Calculated properties

We ran r2SCAN on IrAg2Zn8 (Immm) and found that its volume-normalized absorption cross section of a small nanosphere in water (400–700 nm) is 15 μm²/μm³ and its volume-normalized absorption cross section of a small nanosphere in water (700–1350 nm) is 4.4 μm²/μm³.

We ran r2SCAN on ScTaPt2 (Amm2) and found that its volume-normalized absorption cross section of a small nanosphere in water (400–700 nm) is 14 μm²/μm³ and its volume-normalized absorption cross section of a small nanosphere in water (700–1350 nm) is 4.2 μm²/μm³.

When Ba2RhPdBi4 (Amm2) is calculated with r²SCAN+rVV10, the volume-normalized absorption cross section of a small nanosphere in water (400–700 nm) is 21 μm²/μm³ and the volume-normalized absorption cross section of a small nanosphere in water (700–1350 nm) is 7.4 μm²/μm³.

We ran r2SCAN on Cu4AuGa2 (Immm) and found that its volume-normalized absorption cross section of a small nanosphere in water (400–700 nm) is 19 μm²/μm³ and its volume-normalized absorption cross section of a small nanosphere in water (700–1350 nm) is 2.7 μm²/μm³.